DFT results

The reaction AlCl3(g) → AlCl2* + Cl* (dissociative adsorption) at the two atoms of one dimer (bare Ge and bare Ge) on 2×1-reconstructed Ge(001), otherwise H-terminated (2.56 nm² cell) was studied in HSE06-D3(BJ)//r2SCAN+rVV10 with a ωB97M-V cluster correction (remark: not checked against measurements), where its adsorption energy before reaction (negative if bound) equals -1.92 eV and its reaction energy (from the separated reactants to the product) equals -1.50 eV.
Within RPBE//r2SCAN+rVV10, the ligand transfer F* + AlCl(CH3)2 → Cl* + AlF(CH3)2, which hands Cl to a top Zr atom (originally bonded to 6 F) on (-111)-oriented β-ZrF4 surface (1.80 nm² cell) (remark: not checked against measurements) is found to have an adsorption energy before reaction (negative if bound) of -0.06 eV, a reaction energy (from the separated reactants to the separated products) of 0.14 eV, a reaction energy (from the separated reactants to the adsorbed products, before desorption) of 0.06 eV and a desorption energy of the gaseous product of 0.08 eV.
Within r2SCAN+rVV10, the reaction N-AlMe(NH2)* + NH3 → N-Al(NH2)2* + CH4 (co-reactant's ligand exchange; following N-H* + AlMe3 → N-AlMe2* + CH4 and then N-AlMe2* + NH3 → N-AlMe(NH2)* + CH4; the grafted Al is bonded to one N and two NH2 of the surface) on β-Si3N4(0001) terminated with 6.0 NH2 and 6.0 NH groups per nm² (1.50 nm² cell) (remark: not checked against measurements) is found to have an adsorption energy before reaction (negative if bound) of -0.43 eV, a reaction energy (from the separated reactants to the separated products) of -0.94 eV, a reaction energy (from the separated reactants to the adsorbed products, before desorption) of -1.10 eV and a desorption energy of the gaseous product of 0.16 eV.
The reaction Si-H* + NiCp2 → Si-Ni(C5H5)* + CpH (ligand exchange on a hydrogen-ended surface) on Si(100)-(2×1), with one H on each dimer atom (1.18 nm² cell) was studied in HSE06-D3(BJ)//r2SCAN+rVV10 (remark: not checked against measurements), where its adsorption energy before reaction (negative if bound) equals -0.60 eV, its reaction energy (from the separated reactants to the separated products) equals 0.30 eV and its reaction energy (from the separated reactants to the adsorbed products, before desorption) equals 0.33 eV.
Within ωB97M-V//r2SCAN+rVV10, the reaction (O)2InMe* + H2O → (O)2In(OH)* + CH4 (co-reactant's ligand exchange; following O-H* + InMe3 → O-InMe2* + CH4 and then O-H* + O-InMe2* → (O)2InMe* + CH4; the grafted In is bonded to three O of the surface) on hydroxylated bixbyite In2O3(111), OH_br density = 3.4 nm⁻² (br = bridging) (1.78 nm² cell) (remark: not checked against measurements) is found to have an adsorption energy before reaction (negative if bound) of -0.90 eV, a reaction energy (from the separated reactants to the separated products) of -0.18 eV, a reaction energy (from the separated reactants to the adsorbed products, before desorption) of -0.38 eV and a desorption energy of the gaseous product of 0.19 eV.
Within RPBE//r2SCAN+rVV10, the etch step (*O)SiF3 + Cl2(g) → *OCl + SiClF3(g) (Cl2 breaking the last Si-O back bond; once the site has reacted with 1 HF) on α-quartz SiO2(0001) with 9.7 F per nm² (1.44 nm² cell) (remark: not checked against measurements) is found to have an adsorption energy before reaction (negative if bound) of 0.13 eV, a reaction energy (from the separated reactants to the separated products) of 1.02 eV, a reaction energy (from the separated reactants to the adsorbed products, before desorption) of 1.38 eV and a desorption energy of the gaseous product of -0.36 eV.
Within r2SCAN+rVV10, the reaction H2O(g) → OH* + H* (dissociative adsorption) at two atoms of one trimer (bare As and bare As) on bare InAs(111)B-(2×2) (1.92 nm² cell) (remark: not checked against measurements) is found to have an adsorption energy before reaction (negative if bound) of -0.31 eV and a reaction energy (from the separated reactants to the product) of 0.40 eV.
The ligand transfer F* + Al(CH3)3 → CH3* + AlF(CH3)2, which hands CH3 to a top Al atom (originally bonded to 3 O and 3 F; already with 2 CH3 in place of as many F) on fluorinated α-Al2O3(0001) with 15.3 F/nm² (1.37 nm² cell) was studied in r2SCAN+rVV10 (remark: not checked against measurements), where its adsorption energy before reaction (negative if bound) equals -0.48 eV.
The reaction O-H* + Ti(OiPr)4 → O-Ti(OiPr)3* + iPrOH (first ligand exchange) on β-phase Ga2O3(010) surface after hydroxylation, with areal densities of 5.8 nm⁻² for terminal OH and 5.8 nm⁻² for bridging OH (1.37 nm² cell) was studied in HSE06-D3(BJ)//r2SCAN+rVV10 (remark: not checked against measurements), where its adsorption energy before reaction (negative if bound) equals -1.69 eV, its reaction energy (from the separated reactants to the separated products) equals -0.46 eV, its reaction energy (from the separated reactants to the separated products, at the best site found) equals -1.86 eV, its reaction energy (from the separated reactants to the adsorbed products, before desorption) equals -1.70 eV and its desorption energy of the gaseous product equals 1.24 eV.
The reaction Sb(CH3)3(g) → Sb(CH3)2* + CH3* (dissociative adsorption) at two atoms of one trimer (bare As and bare As) on bare GaAs(111)B-(2×2) (1.66 nm² cell) was studied in HSE06-D3(BJ)//r2SCAN+rVV10 (remark: not checked against measurements), where its adsorption energy before reaction (negative if bound) equals -0.83 eV and its reaction energy (from the separated reactants to the product, at the best site found) equals -0.97 eV.
The ligand transfer Cl* + Sn(acac)2 → acac* + SnCl(acac), which hands acac to a top Cu atom (originally bonded to 4 Cl) on CuCl2 (001) surface (1.67 nm² cell) was studied in rev-vdW-DF2//r2SCAN+rVV10 (remark: not checked against measurements; a lower magnetic state may exist; its electronic state is in doubt; the gas is oxidised by the surface as it binds), where its adsorption energy before reaction (negative if bound) equals -1.97 eV.
Within HSE06-D3(BJ)//r2SCAN+rVV10, the etch step (*Si)GeF3 + HF(g) → *SiH + GeF4(g) (HF breaking the last Ge-Si back bond; once the site has reacted with 2 F2) on fluorine-passivated Si0.5Ge0.5(100)-2×1 surface with a single F bonded to every dimer atom (at the Ge that starts bonded to F at 1.70, F at 1.76, F at 1.76, F at 2.27 and Si at 2.37 Å, whose 2.37 Å bond breaks, 1.22 nm² cell) (remark: not checked against measurements; one random arrangement of the alloy) is found to have an adsorption energy before reaction (negative if bound) of -0.26 eV.
The etch step *NH + HF(g) → F (on 1 Ga) + *NH-H (HF splitting its H-F bond) on GaN(10-10) with all top-layer Ga and N atoms singly terminated by OH and H, respectively (0.99 nm² cell) was studied in r2SCAN+rVV10 (remark: not checked against measurements), where its adsorption energy before reaction (negative if bound) equals -0.87 eV and its reaction energy (from the separated reactants to the product) equals 0.64 eV.
Within HSE06-D3(BJ)//r2SCAN+rVV10, the reaction Ga(C2H5)3(g) → Ga(C2H5)2* + C2H5* (dissociative adsorption; Ga(C2H5)2 goes to the In adatom and C2H5 to the In rest atom) at an adatom and the nearest rest atom (bare In and bare In) on clean (2×2)-reconstructed InN(0001) with indium adatoms (1.30 nm² cell) (remark: not checked against measurements) is found to have an adsorption energy before reaction (negative if bound) of -1.67 eV and a reaction energy (from the separated reactants to the product) of -1.73 eV.
Within r2SCAN+rVV10, the ligand transfer F* + SiBr4 → Br* + SiFBr3, which hands Br to a top Hf atom (originally bonded to 5 F and 3 O) on fluorinated monoclinic HfO2(-111), with 18.3 F per nm² (1.31 nm² cell) (remark: not checked against measurements; the starting site has a lower form; the surface is metastable, as it has a lower form) is found to have an adsorption energy before reaction (negative if bound) of -0.51 eV, a reaction energy (from the separated reactants to the adsorbed products, before desorption) of 0.12 eV and a reaction energy (from the separated reactants to the separated products, in the surface's lowest form found) of -0.08 eV.
Within RPBE//r2SCAN+rVV10, the ligand transfer Cl* + Hacac → acac* + HCl, which hands acac to a top Pd atom (originally bonded to 4 Cl) on α-PdCl2, (110) surface (1.55 nm² cell) (remark: not checked against measurements) is found to have an adsorption energy before reaction (negative if bound) of 0.37 eV, a reaction energy (from the separated reactants to the adsorbed products, before desorption) of 2.08 eV and a reaction energy (from the separated reactants to the separated products, in the surface's lowest form found) of 1.32 eV.
The ligand transfer F* + HCOOH → HCOO* + HF, which hands HCOO to a top Hf atom (originally bonded to 6 F) on HfF4 (100) surface (1.52 nm² cell) was studied in HSE06-D3(BJ)//r2SCAN+rVV10 (remark: not checked against measurements), where its adsorption energy before reaction (negative if bound) equals -1.57 eV, its reaction energy (from the separated reactants to the adsorbed products, before desorption) equals -0.91 eV and its reaction energy (from the separated reactants to the separated products, in the surface's lowest form found) equals -0.47 eV.
The etch step *Al + *NH2 + HCl(g) → *Al-Cl + NH3(g) (HCl turning NH2 into NH3; once the site has reacted with 1 HCl) on (10-10) face of AlN with one F adsorbed on each topmost Al site and one H on each topmost N site (0.93 nm² cell) was studied in rev-vdW-DF2//r2SCAN+rVV10 (remark: not checked against measurements), where its adsorption energy before reaction (negative if bound) equals -0.35 eV.
Within RPBE//r2SCAN+rVV10, the reaction NH3 → NH2* + H* (dissociative adsorption) on bare wurtzite ZnO(10-10) (1.34 nm² cell) (remark: not checked against measurements) is found to have an adsorption energy before reaction (negative if bound) of -0.94 eV, a reaction energy (from the separated reactants to the product) of -0.20 eV and a reaction energy (from the separated reactants to the product, at the best site found) of -0.80 eV.
Within r2SCAN+rVV10, the reaction O-H* + Ta(NtBu)(NEt2)3 → O-Ta(NtBu)(NEt2)2* + HNEt2 (first ligand exchange) on hydroxylated m-ZrO2(-111) (4.5 bridging OH nm⁻²) (1.33 nm² cell) (remark: not checked against measurements) is found to have an adsorption energy before reaction (negative if bound) of -1.50 eV, a reaction energy (from the separated reactants to the separated products) of -2.21 eV, a reaction energy (from the separated reactants to the separated products, at the best site found) of -2.66 eV, a reaction energy (from the separated reactants to the adsorbed products, before desorption) of -2.58 eV and a desorption energy of the gaseous product of 0.37 eV.
Within rev-vdW-DF2//r2SCAN+rVV10, the reaction CoCp(CO)2 → Co(C5H5)(CO)* + CO* (dissociative adsorption) on bare Au(111) facet (1.16 nm² cell) (remark: not checked against measurements) is found to have an adsorption energy before reaction (negative if bound) of -0.78 eV and a reaction energy (from the separated reactants to the product) of -0.20 eV.
Within r2SCAN+rVV10, the reaction O-Zr(C5H5)(NMe2)2* + H2O → O-Zr(C5H5)(NMe2)(OH)* + HNMe2 (co-reactant's ligand exchange; following O-H* + ZrCp(NMe2)3 → O-Zr(C5H5)(NMe2)2* + HNMe2; the grafted Zr is bonded to one O and one OH of the surface) on La2O3 (0001) (hexagonal, hydroxylated, 10.0 OH/nm²) (1.20 nm² cell) (remark: not checked against measurements) is found to have an adsorption energy before reaction (negative if bound) of -0.88 eV, a reaction energy (from the separated reactants to the separated products) of -0.95 eV, a reaction energy (from the separated reactants to the adsorbed products, before desorption) of -1.12 eV and a desorption energy of the gaseous product of 0.17 eV.
The etch step (*C)3Si• + IF5(g) → (*C)3SiF + IF4(g) (the dangling bond taking F from IF5) on (0001) face of 4H-SiC with one hydrogen atom bonded to every surface silicon atom (0.98 nm² cell) was studied in rev-vdW-DF2//r2SCAN+rVV10 (remark: not checked against measurements; on the hexagonally stacked one of this polytype's two terraces), where its adsorption energy before reaction (negative if bound) equals -0.25 eV, its reaction energy (from the separated reactants to the separated products) equals -2.66 eV, its reaction energy (from the separated reactants to the adsorbed products, before desorption) equals -2.99 eV and its desorption energy of the gaseous product equals 0.33 eV.